DFT results

zinc-blende Si0.5Ge0.5, fluorine at an interstitial site, an ordered alloy, net spin 0 μB at charge +1 and 1 μB at charge 0 | HISS (remark: the same atoms are lower as another defect; one charge is never the lowest (negative U)) | ΔQ (+1/0): 2.81 amu^½ Å | maximum atomic displacement between charge states +1 and 0: 0.31 Å
amorphous HfO2 on amorphous In2O3, In atom (bonded to 6 O at 2.11 to 2.26 Å; 0.3 Å into the amorphous HfO2 from the interface) in a stack | HSE06 ΔSCF (remark: atoms' shifts narrowly missed their lab check; one small model of the interface; includes this model's interface dipole) | indium 3d binding energy minus its average over the interior of the amorphous In2O3 layer: 0.13 eV
diffusion of the Al vacancy along the coincidence interface of Al3Sc(111) with Ru(0001), matched at 3:13 surface cells, rotated by 16.1°, Ru strained by 2.7% and 2.7% | PBEsol (remark: the same calculation in r2SCAN missed its lab check; an idealized interface) | defect segregation energy with respect to bulk Al3Sc (negative = bound): -0.01 eV
a free-standing (111) film of 4 cation layers cut from polar orthorhombic (Pca21) Hf0.5Zr0.5O2, polar axis c, Hf and Zr in alternate planes, bare | r2SCAN+rVV10 (remark: not checked against measurements) | vertical distance from cation layer 1 to cation layer 2, counted from the surface with positive bound charge: 2.955 Å | vertical distance from cation layer 2 to cation layer 3, counted from the surface with positive bound charge: 2.961 Å | vertical distance from cation layer 3 to cation layer 4, counted from the surface with positive bound charge: 2.951 Å